First-principles data

r2SCAN run on Ca3GeS (space group Imma, No. 74) finished: bulk modulus = 41 GPa
PBE run on NiCdS2 (space group P3m1, No. 156) finished: bulk modulus = 60 GPa
PET-OMat-S (machine-learned potential) run on Al2AsSb (space group R3m) finished: bulk modulus = 57 GPa
PET-MAD-S 1.6 (machine-learned potential) run on In8CuAu (space group C222, No. 21) finished: bulk modulus = 53 GPa
PET-MAD-S 1.6 (machine-learned potential) run on SnSi5Ge5C (space group Pm, No. 6) finished: bulk modulus = 81 GPa
PBEsol run on Sc2YN3 (space group Immm, No. 71) finished: bulk modulus = 195 GPa
r2SCAN run on SnSiGe2 (space group P-4m2, No. 115) finished: bulk modulus = 67 GPa
Stillinger-Weber (force field) run on Cd6Zn4S6TeSe3 (space group P1) finished: bulk modulus = 67 GPa